Computed values

Calculations on trigonal Pt3ZrTeSe7 (space group P3m1) (at 1 GPa) with r2SCAN+D3(BJ) yield a volume per atom of 22.1 A^3/atom.
Calculations on orthorhombic BaAu2 (space group Imma) (on the lattice of BaHg2) with HSE06 hybrid DFT yield a bulk elastic modulus of 23 GPa.